1. K2CuSb [Cmcm], +1% biaxial strain in the (001) plane: PBE conduction-band effective mass 0.31 m₀
2. CuAlO2 [Pna21], +1% biaxial strain in the (010) plane: PBEsol conduction-band effective mass 0.66 m₀